Simulation summary

[r2SCAN (our DFT code, on a learned potential's structure, mesh ang: 32)] Σ5(310) GB in Mo with interstitial C at site 1: average segregation energy per defect = -2.44 eV
[PET-MAD (a learned potential)] Σ5(310) GB of Mo with the loose-site Mo atom replaced by S: average segregation energy per defect = -2.17 eV, grain boundary excess volume = 0.990 Å
[PET-MAD (a learned potential)] Cu Σ11(113) grain boundary with C at interstitial site 1 and C substituted at the loose site in a 3-fold supercell: average segregation energy per defect = -0.78 eV, EGB = -0.443 J/m², grain boundary excess volume = 0.531 Å
[PET-MAD (a learned potential)] S–O co-doped Σ13(510) boundary of molybdenum (S in interstice 1, O substituted for Mo at the small-volume site): average segregation energy per defect = -2.23 eV, grain boundary excess volume = 0.947 Å
[PET-MAD (a learned potential)] (10-12) grain boundary in ruthenium where C occupies void 2 and S replaces the host atom at the compressed site: average segregation energy per defect = -0.664 eV, EGB = -0.5 J/m², grain boundary excess volume = 0.960 Å
[LDA (Quantum ESPRESSO, on a learned potential's structure)] Σ19(331) grain boundary in Cu with S in hole 1 and S in hole 2, in a 2-fold cell: average segregation energy per defect = -0.869 eV, EGB = -0.0122 J/m²
[r2SCAN (our DFT code, relaxing)] Mo Σ3(112) grain boundary with a vacancy at the loose site (2-fold supercell): average segregation energy per defect = -0.467 eV, grain boundary excess volume = 0.486 Å
[PET-MAD (a learned potential, grain ang: 16, relaxed ang: 11)] Ir Σ11(113) grain boundary with H at interstitial site 1 and Cl substituted at the tight site: average segregation energy per defect = -1.03 eV, EGB = -2.23 J/m², grain boundary excess volume = 1.63 Å